DFT results

Crystal & Symmetry & Case & Functional & Remark & Result \\
\hline
α-Al2O3 & R-3c & Ir on Al's site, charge -2, spin 1, about C3 symmetry, nucleus: O with 4 Al at 1.80 to 2.08 Å, 4.25 Å from the atom with the most spin, mean of 3 alike & PBEsol on HSE06 geometries & this charge is never the stable one & isotropic ¹⁷O hyperfine coupling a -3.05 MHz; axial ¹⁷O hyperfine coupling b (A∥ = a + 2b) -0.34 MHz; quadrupole coupling eQVzz/h of ¹⁷O -2.09 MHz; net spin on the atom (in its Voronoi cell) 0.004 electrons \\
HfZrO4 & Pc & Al on Hf's site next to F on O's site, polar orthorhombic phase, Hf and Zr in alternate (001) planes, charge -1, spin 1/2, on the O site with 2 Hf and 1 Zr at a mean 2.11 Å, about C1 symmetry, nucleus: O with 2 Zr at 2.13 to 2.18 Å and 2 Hf at 2.13 to 2.29 Å, 2.18 Å from the atom with the most spin & DD-PBE0 on HSE06 geometries & - & isotropic ¹⁷O hyperfine coupling a -8.68 MHz; axial ¹⁷O hyperfine coupling b (A∥ = a + 2b) -5.64 MHz; quadrupole coupling eQVzz/h of ¹⁷O 1.04 MHz; net spin on the atom (in its Voronoi cell) 0.071 electrons \\
monoclinic hafnium(IV) oxide & No. 14 & tungsten-yttrium pair (W_Hf–Y_Hf), charge 0, spin 1/2, about C1 symmetry, nucleus: O with 1 W at 2.11 Å and 3 Hf at 2.17 to 2.27 Å, 2.11 Å from the atom with the most spin & DFT-HSE06 & - & isotropic ¹⁷O hyperfine coupling a -0.31 MHz; axial ¹⁷O hyperfine coupling b (A∥ = a + 2b) -4.86 MHz; quadrupole coupling eQVzz/h of ¹⁷O -2.40 MHz; field-gradient asymmetry η 0.26; net spin on the atom (in its Voronoi cell) 0.036 electrons; net p spin on the atom (in its PAW sphere) 0.011 electrons \\
MgO & Fm-3m & Ti on Mg's site next to a vacancy of Mg, charge -1, spin 1/2, about Cs symmetry, nucleus: O with 1 Ti at 2.10 Å and 5 Mg at 2.11 to 2.12 Å, 2.1 Å from the atom with the most spin, mean of 2 alike & PBEsol on HSE06 geometries & - & isotropic ¹⁷O hyperfine coupling a 1.76 MHz; axial ¹⁷O hyperfine coupling b (A∥ = a + 2b) -4.20 MHz; quadrupole coupling eQVzz/h of ¹⁷O 0.85 MHz; net spin on the atom (in its Voronoi cell) 0.032 electrons \\
m-zirconium(IV) oxide & - & hafnium-yttrium pair (Hf_Zr–Y_Zr), charge +1, spin 1, about C1 symmetry, nucleus: O with 3 Zr at 2.07 to 2.17 Å, 2.67 Å from the atom with the most spin & r2SCAN on HSE06 geometries & in a test radical the isotropic part was over 25% off the all-electron value & isotropic ¹⁷O hyperfine coupling a -6.83 MHz; axial ¹⁷O hyperfine coupling b (A∥ = a + 2b) -6.62 MHz \\
cubic yttrium sesquioxide & No. 206 & germanium-vacancy pair (Ge_Y–Va_O), charge -2, spin 1/2, on the Y site with 6 O at a mean 2.28 Å, about C1 symmetry, nucleus: O with 3 Y at 2.15 to 2.23 Å, 3.29 Å from the atom with the most spin & DD-PBE0 on HSE06 geometries & - & isotropic ¹⁷O hyperfine coupling a -16.4 MHz; axial ¹⁷O hyperfine coupling b (A∥ = a + 2b) -4.01 MHz; quadrupole coupling eQVzz/h of ¹⁷O -0.83 MHz; net spin on the atom (in its Voronoi cell) 0.038 electrons \\
monoclinic gallium sesquioxide & - & magnesium-zinc pair (Mg_Ga–Zn_Ga), charge 0, spin 1, on the Ga site with 4 O at a mean 1.84 Å and the Ga site with 6 O at a mean 2.00 Å, about C1 symmetry, nucleus: O with 2 Ga at 1.90 to 2.06 Å and 1 Zn at 2.01 Å, 3.15 Å from the atom with the most spin & PBEsol on HSE06 geometries & the ground state is unsure & isotropic ¹⁷O hyperfine coupling a -16.7 MHz; axial ¹⁷O hyperfine coupling b (A∥ = a + 2b) -41.1 MHz; quadrupole coupling eQVzz/h of ¹⁷O -5.27 MHz; net spin on the atom (in its Voronoi cell) 0.534 electrons \\
hexagonal lanthanum sesquioxide & - & nitrogen-silicon pair (N_O–Si_La), charge +3, spin 1/2, on the O site with 4 La at a mean 2.39 Å, about C1 symmetry, nucleus: O with 5 La at 2.41 to 2.99 Å, 3.13 Å from the atom with the most spin & PBEsol on HSE06 geometries & - & isotropic ¹⁷O hyperfine coupling a -5.46 MHz; axial ¹⁷O hyperfine coupling b (A∥ = a + 2b) -6.19 MHz; quadrupole coupling eQVzz/h of ¹⁷O 0.89 MHz; net spin on the atom (in its Voronoi cell) 0.041 electrons \\